DFT results

We ran r2SCAN on ZnTiWO6 in No. 4 and found that its net magnetic moment μ is 0.0 Bohr magnetons per atom.